{"formula": "amorphous InGaZnO4 of low density (4.75 g/cm³)", "case": "O atom (bonded to 2 In and 1 Ga; 3.50 Å from the defect) at an O vacancy holding one H (charge +1; as H on metal; the missing O was bonded to 2 In and 1 Ga; nearest metals Ga at 1.9 Å, In at 2.4 Å, In at 2.9 Å, Zn at 3.3 Å and Zn at 4.0 Å)", "xc": "DFT (r2SCAN)", "remark": "not checked against measurements; a learned potential made the glass; without the cell's charged background, about 0.2 eV higher per unit of positive charge; with the core hole its sign may differ", "O 1s binding energy shift in the initial-state approximation, relative to the O mean in the pristine film [eV]": 0.11, "defect-induced initial-state shift in the O 1s binding energy of the same atom [eV]": 0.17}
{"formula": "non-crystalline In–Ga–Zn oxide with [In]:[Ga]:[Zn] = 2:1:2", "case": "O atom (bonded to 3 In and 1 Zn; 2.91 Å from the defect) at an O vacancy holding one H (charge +1; as H on metal; the missing O was bonded to 1 In and 2 Ga; nearest metals Ga at 2.1 Å, Ga at 2.4 Å, In at 2.7 Å, Zn at 3.2 Å and Zn at 3.2 Å)", "xc": "DFT (r2SCAN)", "remark": "not checked against measurements; a learned potential made the glass; without the cell's charged background, about 0.2 eV higher per unit of positive charge; with the core hole its sign may differ", "O 1s binding energy shift in the initial-state approximation, relative to the O mean in the pristine film [eV]": -0.01, "defect-induced initial-state shift in the O 1s binding energy of the same atom [eV]": 0.31}
{"formula": "amorphous In-Ga-Zn oxide (In:Ga:Zn = 2:1:1)", "case": "O atom (neighbours Ga at 1.80 Å (which has 4 O), Ga at 1.81 Å (4 O), In at 2.60 Å (6 O)), defect-free, quenched sample 2", "xc": "DFT (r2SCAN)", "remark": "not checked against measurements; a learned potential made the glass", "O 1s binding energy shift in the initial-state approximation, relative to the O mean in the pristine film [eV]": -0.10}